Calculated properties

According to DFT-HSE06, a substitutional Al impurity at the Ge site (Al(Ge)) in BaGeO5Zr (#15) (sublattice concentration 1/4) has an a-axis lattice constant of 7.129 Å, a lattice parameter b of 9.565 Å, a unit-cell parameter c of 7.742 Å, an average distance from the impurity site to the 4 nearest atoms of 1.786 Å and a lattice volume change on a per-atom basis of 0.747 %.
At the DFT-r2SCAN level, a substitutional Ga impurity at the Zn site (Ga(Zn)) in CdO3Zn2 (#119) (sublattice concentration 1/10) shows an a-axis lattice constant of 3.309 Å, a unit-cell parameter c of 14.44 Å, an average distance from the impurity site to the 4 nearest atoms of 1.873 Å and a lattice volume change on a per-atom basis of 0.303 %.